transition-state theory on HSE06-D3(BJ)//r2SCAN+rVV10 gives the reaction N-Ti(NH2)2(NMe2)* + NH3 → N-Ti(NH2)3* + HNMe2 (co-reactant's ligand exchange; following N-H* + Ti(NMe2)4 → N-Ti(NMe2)3* + HNMe2 and then N-Ti(NMe2)3* + NH3 → N-Ti(NH2)(NMe2)2* + HNMe2 and then N-Ti(NH2)(NMe2)2* + NH3 → N-Ti(NH2)2(NMe2)* + HNMe2; the grafted Ti is bonded to one NH of the surface) on β-Si3N4(0001) with 6.0 NH2 and 6.0 NH per nm² (1.50 nm² cell) (remark: r2SCAN+rVV10 missed its lab check on barriers) a decadic logarithm of the rate of passage over the barrier (s⁻¹ per empty site) starting from gas at 1 Torr and 100 °C of -4.5, a decadic logarithm of the rate of passage over the barrier (s⁻¹ per empty site) starting from gas at 1 Torr and 200 °C of -3.1, a decadic logarithm of the rate of passage over the barrier (s⁻¹ per empty site) starting from gas at 1 Torr and 300 °C of -2.1, a decadic logarithm of the rate of passage over the barrier (s⁻¹ per empty site) starting from gas at 1 Torr and 400 °C of -1.5, a log10(kf/s⁻¹) at 100 °C starting from the adsorbed pre-reaction complex of 1.4 and a log10(kf/s⁻¹) at 200 °C starting from the adsorbed pre-reaction complex of 3.8. r2SCAN+rVV10 predicts that adsorbed OH on bare amorphous Al2O3 (molecular adsorption, coverage 0.90 nm⁻²) (remark: not checked against measurements; one small patch, and a learned potential made the glass; a bond of the surface opens) has an adsorption energy E_ads (negative = exothermic) of -2.26 eV. r2SCAN+rVV10//rev-vdW-DF2 predicts that the reaction SiH3CH3* → SiH2CH3* + H* on Si-terminated NiSi2(111) precovered with 9.5 Cl per nm² (1.15 nm² cell) (remark: the same calculation in rev-vdW-DF2 missed its lab check on clean surfaces' barriers; the surface itself rearranges; the layer rearranges into a higher form than its reference, and a lower one may exist) has an activation energy from the adsorbed reactant of 1.78 eV, a reverse reaction barrier with respect to separately adsorbed products of 1.18 eV and an Ea,app (from the gas-phase reactant) of 1.54 eV. RPBE//rev-vdW-DF2 gives Hf(CpH)Cl2 adsorbed on Hf/N-terminated HfN(100) (remark: the same calculation in rev-vdW-DF2 missed its lab check) a ΔEf [Hf(s), CH4(g), HCl(g), H2(g) reference] of 1.93 eV. HSE06 hybrid DFT gives In vacancy close to the In0.5Ga0.5As(110)/Al2O3 interface (7.0 Å into In0.5Ga0.5As from interface 2, lower (110) face of In0.5Ga0.5As against Al2O3, site bonded to 4 As) (remark: one site in one model; the defect moves or rebonds away from this site; this method missed its lab check) an a_iso (69Ga, atom with the most spin, q = +2) of 1714.0 MHz. rev-vdW-DF2 predicts that the elementary step CoCl2* → CoCl* + Cl* over Co/Si-terminated CoSi(100) with 20.5 Co adatoms per nm² (supercell area of 1.17 nm²) (remark: this method missed its lab check on clean surfaces' barriers) has a reverse reaction barrier with respect to separately adsorbed products of 0.11 eV, an Ea,app (from the gas-phase reactant) of -4.34 eV and a change in transition-state energy from the clean surface, with both energies relative to the gas of -1.01 eV. optB86b-vdW gives a bilayer of H-MoSeTe (Se-Mo-Te from the bottom) on H-MoSeTe (Te-Mo-Se from the bottom) sliding from AbA BcB to AbA CaC stacking (stacking sequence read from the bottom up, capital letters denote anions) (remark: the same calculation in r2SCAN+rVV10 missed its lab check; sensitive to the choice of valence shells) a Frenkel–Kontorova width of a shear-type domain wall of 3.48 nm. G0W0@ωB97X-D3(BJ)//ωB97X-D3(BJ) predicts that gaseous GaMe3(NCMe) (name: (acetonitrile)trimethylgallium) (remark: not checked against measurements) has a negative of the energy of occupied level 8 relative to vacuum, counted from the highest, degenerate levels grouped of 18.4 eV, a negative of the energy of occupied level 9 relative to vacuum, counted from the highest, degenerate levels grouped of 20.7 eV, a negative of the energy of occupied level 10 relative to vacuum, counted from the highest, degenerate levels grouped of 21.2 eV, a negative of the energy of occupied level 11 relative to vacuum, counted from the highest, degenerate levels grouped of 24.1 eV, a negative of the energy of occupied level 12 relative to vacuum, counted from the highest, degenerate levels grouped of 25.9 eV and a negative of the energy of occupied level 13 relative to vacuum, counted from the highest, degenerate levels grouped of 29.8 eV.